Computed values

Compound  Space group  Case  Theory  Remark  Relaxed work of separation (both faces together) [J/m²]
Al  Fm-3m  cleavage through a sheet of Zn on Al sites in the (111) plane, 3.63 Zn per nm² or 1 per 4 primitive cells of the plane, neutral cell, cut between atomic planes 2.30 Å apart  r2SCAN+rVV10 on r2SCAN geometries  not checked against measurements  2.16